## Fe₆CoGe [R-3m], Cr_Fe defect (next to 3 Co, 10 Fe and 1 Ge), 1 out of 24
r2SCAN results
density of electronic states g(E) within roughly 0.4 eV on either side of the Fermi level: 0.521 states/eV per atom
spin polarization near the Fermi level: -16.26 %
cell spin magnetic moment: 70.21 μB
maximum site-projected spin moment: 2.950 μB

## molybdenum mononitride [Pm-3m], O_N defect, 1 out of 12
MS-B86bl results
density of electronic states g(E) within roughly 0.4 eV on either side of the Fermi level: 0.371 states/eV per atom

## Mn2IrCo2PtGa2 [P-4m2], neutral Ga-on-Mn antisite, 32-atom cell
PBEsol results
density of electronic states g(E) within roughly 0.4 eV on either side of the Fermi level: 0.441 states/eV per atom
spin polarization near the Fermi level: 50.60 %
cell spin magnetic moment: 32.32 μB
maximum site-projected spin moment: 3.222 μB

## MgLa₄Zn [P4/mmm], neutral v_Mg defect, periodic cell with 24 atoms
r²SCAN+SOC results
density of electronic states g(E) within roughly 0.4 eV on either side of the Fermi level: 1.254 states/eV per atom